Calculated properties

Formula; Symmetry; Functional; Result
Sr2MnN3; P-1; r²SCAN; "electron density-of-states effective mass 3.9 m₀; electron effective density of states (Nc) at 300 K 2e+20 cm^-3; CB1–CB2 separation within the CBM spin channel 0.08 eV; effective mass of holes 2.2 m₀; hole DOS mass mdh 5.5 m₀; VB effective density of states at 300 K 3.2e+20 cm^-3"
MoSrF₆; P312, no. 149; r²SCAN+U; "electron density-of-states effective mass 16 m₀; electron effective density of states (Nc) at 300 K 1.5e+21 cm^-3; CB1–CB2 separation within the CBM spin channel 3.33 eV; opposite-spin CB edge relative to the overall CB minimum 1.15 eV; effective mass of holes 27 m₀; hole DOS mass mdh 19 m₀"
C6H9Cl3O; P21/c; r²SCAN+rVV10; "electron density-of-states effective mass 13 m₀; electron effective density of states (Nc) at 300 K 1.1e+21 cm^-3; spacing of the two lowest CBs 0.00 eV; hole DOS mass mdh 24 m₀; VB effective density of states at 300 K 2.9e+21 cm^-3; energy spacing of the two uppermost valence bands 0.00 eV"
CaNaBr₃; R3̄, no. 148; r²SCAN+rVV10; "electron density-of-states effective mass 0.34 m₀; electron effective density of states (Nc) at 300 K 5.1e+18 cm^-3; spacing of the two lowest CBs 0.76 eV; effective mass of holes 2.6 m₀; hole DOS mass mdh 2.9 m₀; VB effective density of states at 300 K 1.3e+20 cm^-3"
Zn2InGaO5; Cm; r²SCAN; "electron density-of-states effective mass 0.24 m₀; electron effective density of states (Nc) at 300 K 2.9e+18 cm^-3; spacing of the two lowest CBs 0.48 eV; effective mass of holes 47 m₀; hole DOS mass mdh 14 m₀; VB effective density of states at 300 K 1.3e+21 cm^-3"
NpRb₂O₃; Cmc2₁, no. 36; r²SCAN; "electron density-of-states effective mass 15 m₀; electron effective density of states (Nc) at 300 K 1.4e+21 cm^-3; CB1–CB2 separation within the CBM spin channel 0.00 eV; opposite-spin CB edge relative to the overall CB minimum 0.25 eV; effective mass of holes 6.4 m₀; hole DOS mass mdh 8.9 m₀"
K₆Si₂OS₆; P2₁/c, no. 14; r²SCAN+rVV10; "electron density-of-states effective mass 0.40 m₀; electron effective density of states (Nc) at 300 K 6.5e+18 cm^-3; spacing of the two lowest CBs 0.73 eV; effective mass of holes 8.5 m₀; hole DOS mass mdh 9.8 m₀; VB effective density of states at 300 K 7.7e+20 cm^-3"
Al₂Os₃Si₃; P1̄, no. 2; r²SCAN; "electron density-of-states effective mass 1.3 m₀; electron effective density of states (Nc) at 300 K 3.6e+19 cm^-3; spacing of the two lowest CBs 0.53 eV; effective mass of holes 0.33 m₀; hole DOS mass mdh 0.38 m₀; VB effective density of states at 300 K 5.8e+18 cm^-3"
ZnGa3ON3; P1; r²SCAN; "electron density-of-states effective mass 0.18 m₀; electron effective density of states (Nc) at 300 K 1.8e+18 cm^-3; spacing of the two lowest CBs 1.78 eV; effective mass of holes 0.87 m₀; hole DOS mass mdh 2.3 m₀; VB effective density of states at 300 K 8.6e+19 cm^-3"
Cr₂Ag₂O₇; P1̄, no. 2; r²SCAN; "electron density-of-states effective mass 6.1 m₀; electron effective density of states (Nc) at 300 K 3.7e+20 cm^-3; spacing of the two lowest CBs 0.03 eV; effective mass of holes 5.4 m₀; hole DOS mass mdh 6.5 m₀; VB effective density of states at 300 K 4.2e+20 cm^-3"
HfPu₂Tl₂Se₆; C2/m, no. 12; r²SCAN+rVV10; "electron density-of-states effective mass 5.2 m₀; electron effective density of states (Nc) at 300 K 3e+20 cm^-3; CB1–CB2 separation within the CBM spin channel 0.00 eV; opposite-spin CB edge relative to the overall CB minimum 0.71 eV; effective mass of holes 0.66 m₀; hole DOS mass mdh 0.82 m₀"
KRbGeSe₂S; C2/m, no. 12; r²SCAN+rVV10; "electron density-of-states effective mass 1.0 m₀; electron effective density of states (Nc) at 300 K 2.6e+19 cm^-3; spacing of the two lowest CBs 0.75 eV; effective mass of holes 2.1 m₀; hole DOS mass mdh 3.1 m₀; VB effective density of states at 300 K 1.4e+20 cm^-3"
V₂CrCsO₇; P2/c, no. 13; r²SCAN+U; "electron density-of-states effective mass 8.9 m₀; electron effective density of states (Nc) at 300 K 6.7e+20 cm^-3; CB1–CB2 separation within the CBM spin channel 0.00 eV; opposite-spin CB edge relative to the overall CB minimum 0.00 eV; effective mass of holes 13 m₀; hole DOS mass mdh 15 m₀"
Cs2Rb2HgSb2; R-3m; r²SCAN+rVV10; "electron density-of-states effective mass 0.29 m₀; electron effective density of states (Nc) at 300 K 4e+18 cm^-3; spacing of the two lowest CBs 1.04 eV; effective mass of holes 1.5 m₀; hole DOS mass mdh 3.2 m₀; VB effective density of states at 300 K 1.5e+20 cm^-3"
ZrNF; R-3m; r²SCAN; "electron density-of-states effective mass 4.1 m₀; electron effective density of states (Nc) at 300 K 2.1e+20 cm^-3; spacing of the two lowest CBs 1.43 eV; effective mass of holes 1.3 m₀; hole DOS mass mdh 5.3 m₀; VB effective density of states at 300 K 3.1e+20 cm^-3"
InScS₂; R3m, no. 160; r²SCAN; "electron density-of-states effective mass 1.3 m₀; electron effective density of states (Nc) at 300 K 3.8e+19 cm^-3; spacing of the two lowest CBs 0.78 eV; effective mass of holes 0.34 m₀; hole DOS mass mdh 0.45 m₀; VB effective density of states at 300 K 7.7e+18 cm^-3"
NbScO₄; C2/m, no. 12; r²SCAN; "electron density-of-states effective mass 1.2 m₀; electron effective density of states (Nc) at 300 K 3.3e+19 cm^-3; spacing of the two lowest CBs 0.58 eV; effective mass of holes 9.1 m₀; hole DOS mass mdh 18 m₀; VB effective density of states at 300 K 1.8e+21 cm^-3"
Ag₂RbTeCl₈; P1̄, no. 2; r²SCAN+rVV10; "electron density-of-states effective mass 7.1 m₀; electron effective density of states (Nc) at 300 K 4.8e+20 cm^-3; CB1–CB2 separation within the CBM spin channel 2.05 eV; effective mass of holes 0.97 m₀; hole DOS mass mdh 5.2 m₀; VB effective density of states at 300 K 3e+20 cm^-3"
CuEuF₆; R3̄, no. 148; r²SCAN; "electron density-of-states effective mass 24 m₀; electron effective density of states (Nc) at 300 K 2.9e+21 cm^-3; CB1–CB2 separation within the CBM spin channel 0.26 eV; effective mass of holes 20 m₀; hole DOS mass mdh 17 m₀; VB effective density of states at 300 K 1.8e+21 cm^-3"
SrSnF4; P4/nmm; r²SCAN+rVV10; "electron density-of-states effective mass 2.2 m₀; electron effective density of states (Nc) at 300 K 7.9e+19 cm^-3; spacing of the two lowest CBs 0.00 eV; effective mass of holes 2.9 m₀; hole DOS mass mdh 8.8 m₀; VB effective density of states at 300 K 6.5e+20 cm^-3"
olivine FeMgSiO₄; -; r²SCAN+U; "electron density-of-states effective mass 0.52 m₀; electron effective density of states (Nc) at 300 K 9.5e+18 cm^-3; CB1–CB2 separation within the CBM spin channel 0.42 eV; effective mass of holes 40 m₀; hole DOS mass mdh 20 m₀; VB effective density of states at 300 K 2.2e+21 cm^-3"
C13H9NOS; P21; r²SCAN+rVV10; "electron density-of-states effective mass 13 m₀; electron effective density of states (Nc) at 300 K 1.2e+21 cm^-3; spacing of the two lowest CBs 0.00 eV; effective mass of holes 5.3 m₀; hole DOS mass mdh 6.9 m₀; VB effective density of states at 300 K 4.5e+20 cm^-3"
EuKBr₃; Cmcm, no. 63; r²SCAN+rVV10; "electron density-of-states effective mass 0.54 m₀; electron effective density of states (Nc) at 300 K 9.9e+18 cm^-3; CB1–CB2 separation within the CBM spin channel 0.10 eV; opposite-spin CB edge relative to the overall CB minimum 0.53 eV; effective mass of holes 29 m₀; hole DOS mass mdh 23 m₀"
Na2NiAlO4; P2/m; r²SCAN+U; "electron density-of-states effective mass 1.6 m₀; electron effective density of states (Nc) at 300 K 4.9e+19 cm^-3; opposite-spin CB edge relative to the overall CB minimum 1.68 eV; effective mass of holes 2.2 m₀; hole DOS mass mdh 2.5 m₀; VB effective density of states at 300 K 9.9e+19 cm^-3"
Tutton salt Tl₂Mg(SO₄)₂·6H₂O; -; r²SCAN; "electron density-of-states effective mass 1.1 m₀; electron effective density of states (Nc) at 300 K 2.8e+19 cm^-3; spacing of the two lowest CBs 0.04 eV; effective mass of holes 6.7 m₀; hole DOS mass mdh 7.7 m₀; VB effective density of states at 300 K 5.3e+20 cm^-3"
NiLi₂P₂O₇; P2₁, no. 4; r²SCAN+U; "electron density-of-states effective mass 26 m₀; electron effective density of states (Nc) at 300 K 3.3e+21 cm^-3; CB1–CB2 separation within the CBM spin channel 0.09 eV; effective mass of holes 5.6 m₀; hole DOS mass mdh 9.2 m₀; VB effective density of states at 300 K 6.9e+20 cm^-3"
TiZn₂O₄; P4₃22, no. 95; r²SCAN; "electron density-of-states effective mass 1.9 m₀; electron effective density of states (Nc) at 300 K 6.7e+19 cm^-3; spacing of the two lowest CBs 0.23 eV; effective mass of holes 2.2 m₀; hole DOS mass mdh 6.5 m₀; VB effective density of states at 300 K 4.1e+20 cm^-3"
C₆H₁₀Cl₄CuN₈; P2₁/c, no. 14; r²SCAN+rVV10; "electron density-of-states effective mass 11 m₀; electron effective density of states (Nc) at 300 K 8.8e+20 cm^-3; CB1–CB2 separation within the CBM spin channel 0.00 eV; opposite-spin CB edge relative to the overall CB minimum 2.15 eV; effective mass of holes 2.1 m₀; hole DOS mass mdh 1.7 m₀"
C₁₀H₉N₃O₂S; P1̄, no. 2; r²SCAN+rVV10; "electron density-of-states effective mass 6.7 m₀; electron effective density of states (Nc) at 300 K 4.3e+20 cm^-3; spacing of the two lowest CBs 0.34 eV; effective mass of holes 5.3 m₀; hole DOS mass mdh 5.1 m₀; VB effective density of states at 300 K 2.9e+20 cm^-3"
PbThP₂O₈; P1̄, no. 2; r²SCAN; "electron density-of-states effective mass 25 m₀; electron effective density of states (Nc) at 300 K 3.1e+21 cm^-3; spacing of the two lowest CBs 0.00 eV; effective mass of holes 3.0 m₀; hole DOS mass mdh 4.8 m₀; VB effective density of states at 300 K 2.7e+20 cm^-3"
PdSrF₄; I4/mcm, no. 140; r²SCAN; "electron density-of-states effective mass 3.7 m₀; electron effective density of states (Nc) at 300 K 1.8e+20 cm^-3; spacing of the two lowest CBs 0.26 eV; effective mass of holes 13 m₀; hole DOS mass mdh 14 m₀; VB effective density of states at 300 K 1.4e+21 cm^-3"
CsAg7S4; P4/n; r²SCAN; "electron density-of-states effective mass 0.40 m₀; electron effective density of states (Nc) at 300 K 6.2e+18 cm^-3; spacing of the two lowest CBs 0.52 eV; effective mass of holes 0.96 m₀; hole DOS mass mdh 2.6 m₀; VB effective density of states at 300 K 1e+20 cm^-3"